Calculations on the nickel lead germanide Ni9PbGe2 [P-3m1] with PBEsol yield a formation energy from the elements of -0.16 eV atom⁻¹. With r2SCAN, we obtain for Pd8Al2Sb [C2/m] a formation energy from the elements of -0.60 eV atom⁻¹. Calculations on the barium thorium sulfide Ba2ThS6 [P42/nmc] with r2SCAN+SOC (remark: doubtful: it includes the strain energy of another functional's geometry) yield a formation energy from the elements of -1.95 eV atom⁻¹. With optPBE-vdW, we obtain for the scandium nitride Sc2N [P63mc] (remark: doubtful: it includes the strain energy of another functional's geometry) a formation energy from the elements of -1.36 eV atom⁻¹. Calculations on the cadmium titanium oxide Cd2TiO4 [P4322] with MACE-MPA-0 (machine-learned potential) yield a formation energy from the elements of -2.05 eV atom⁻¹. Calculations on Ta2AuAl [I4/mmm] with LDA (remark: doubtful: it includes the strain energy of another functional's geometry) yield a formation energy from the elements of -0.26 eV atom⁻¹. Calculations on Co3NiIn12 intermetallic [Amm2] with PBEsol yield a formation energy from the elements of -0.07 eV atom⁻¹. With BEEF-vdW, we obtain for Ta4Ru2NiPdSn4 [I-4] (remark: doubtful: it includes the strain energy of another functional's geometry) a formation energy from the elements of -0.14 eV atom⁻¹. With PBEsol, we obtain for the yttrium scandium indium nitride YSc2InN4 [Imma] a formation energy from the elements of -1.43 eV atom⁻¹. With PET-OMat-S (machine-learned potential), we obtain for La2Ce4CoSn2 intermetallic [Amm2] (remark: doubtful: it relaxed to a cell whose proportions differ from the given one's by over 8%) a formation energy from the elements of -0.35 eV atom⁻¹. With N12, we obtain for Na2MoWIn4F12 [I4/mmm] (remark: doubtful: it includes the strain energy of another functional's geometry) a formation energy from the elements of -1.91 eV atom⁻¹. With LDA, we obtain for LaScAl2 [P4/mmm] (remark: doubtful: it includes the strain energy of another functional's geometry) a formation energy from the elements of -0.40 eV atom⁻¹. Calculations on Hf5ScRu4Ga2 intermetallic [I4/mmm] with PBEsol yield a formation energy from the elements of -0.62 eV atom⁻¹. Calculations on Mo3S3SeTe2 [Cm] with r2SCAN+rVV10 (remark: doubtful: it includes the strain energy of another functional's geometry) yield a formation energy from the elements of -0.72 eV atom⁻¹. Calculations on Co2Al5 intermetallic [P63/mmc] with r2SCAN+rVV10 yield a formation energy from the elements of -0.41 eV atom⁻¹. As measured, Co2Al5 (P63/mmc) has a formation enthalpy of -70 kcal/mol (hexagonal). Calculations on the lithium scandium iridium antimonide LiScIrSb [F-43m] with vdW-DF-C09 (remark: doubtful: it includes the strain energy of another functional's geometry) yield a formation energy from the elements of -0.78 eV atom⁻¹. Calculations on the zirconium niobium carbide Zr2Nb2C3 [C2/m] with r2SCAN yield a formation energy from the elements of -0.89 eV atom⁻¹. Calculations on TaSn2S3Se3 [Cm] with rev-vdW-DF2 yield a formation energy from the elements of -0.58 eV atom⁻¹. With LDA, we obtain for La2H5 [I41/amd] (remark: doubtful: it includes the strain energy of another functional's geometry) a formation energy from the elements of -0.75 eV atom⁻¹. Calculations on SrFeO2Cl [C2/m] with PBEsol (remark: not the ground state) yield a formation energy from the elements of -1.99 eV atom⁻¹. Calculations on a sheet of In8Te3Se3S2 with r2SCAN yield a formation energy from the elements of -0.59 eV atom⁻¹. With PBEsol, we obtain for MgRh2Zn2 intermetallic [P4/mbm] a formation energy from the elements of -0.36 eV atom⁻¹. Calculations on CaPtAl intermetallic [Pbcm] with rev-vdW-DF2 (remark: doubtful: it includes the strain energy of another functional's geometry) yield a formation energy from the elements of -0.95 eV atom⁻¹. With r2SCAN, we obtain for the cesium ruthenium oxide Cs4RuO4 [I4/m] (remark: not the ground state) a formation energy from the elements of -1.36 eV atom⁻¹.